Crystal	Symmetry	Functional	Result
Zn3Al2Te6	R3, rhombohedral	r2SCAN+rVV10	max. phonon frequency 336 cm-1; highest LO phonon frequency at Γ 324 cm-1; average phonon frequency 147 cm-1; Debye temperature from the mean phonon frequency 283 K; max. phononic bandgap width 72 cm-1; zero-point energy 27.4 meV atom⁻¹
ZnCoSi2O6	C2/c, monoclinic	r2SCAN+U	max. phonon frequency 1116 cm-1; highest LO phonon frequency at Γ 1116 cm-1; average phonon frequency 465 cm-1; Debye temperature from the mean phonon frequency 892 K; max. phononic bandgap width 54 cm-1; zero-point energy 86.5 meV atom⁻¹
ErNiSi3	Cmmm, orthorhombic	r2SCAN meta-GGA	max. phonon frequency 485 cm-1; average phonon frequency 247 cm-1; Debye temperature from the mean phonon frequency 473 K; max. phononic bandgap width 24 cm-1; zero-point energy 45.9 meV atom⁻¹; specific heat at constant volume at 298 K 0.351 J/(g K)
diaboleite (Pb2Cu(OH)4Cl2)	-	r2SCAN+rVV10	max. phonon frequency 3658 cm-1; highest LO phonon frequency at Γ 3658 cm-1; average phonon frequency 668 cm-1; Debye temperature from the mean phonon frequency 1282 K; max. phononic bandgap width 2710 cm-1; zero-point energy 124.3 meV atom⁻¹